Computed values

Ba2BiInS5 (Cmc21, orthorhombic), Sn_Bi defect by r2SCAN+rVV10 with HSE06 band edges (remark: further charges may be stable) -> emission width at 300 K (hole capture at charge -1) 0.42 eV
orthorhombic GeN2Zn (Pna21, orthorhombic), V_N defect, Wyckoff site 4a, x = 0.1, y = 0.14, z = 0.39 by r2SCAN with HSE06 band edges (remark: further charges may be stable) -> emission width at 300 K (hole capture at charge 0) 0.46 eV
orthorhombic BaO3Ti, La_Ba defect by HSE06 (remark: further charges may be stable; By its imaginary polar vibration the perfect crystal would distort at 0 K, and these numbers are for the undistorted form) -> emission width at 300 K (hole capture at charge 0) 0.67 eV
ordered In1.75Ga0.25O3 (C2/c, monoclinic), Mg_Ga defect by r2SCAN with HSE06 band edges (remark: further charges may be stable) -> emission width at 300 K (electron capture at charge 0) 0.59 eV